According to r2SCAN, an atomically thin sheet of Pb2Ge2SSe2Te (remark: doubtful) has an E_vac − E_CBM of 3.1 eV.
According to HSE06@PBE, MgCdTe2(11-20) surface (P3m1, trigonal) (slab thickness = 4.6 Å) has an E_vac − E_CBM of 2.9 eV.
According to PBE, alpha-plumbous fluoride(001) surface (slab thickness = 3.9 Å) has an E_vac − E_CBM of 2.4 eV.
At the PBE level, alpha-quartz silicon(IV) oxide(0001) surface (slab thickness = 9.1 Å) shows an E_vac − E_CBM of 4.6 eV. In the lab, SiO2 (phase not stated) shows an electron affinity of 0.9 eV.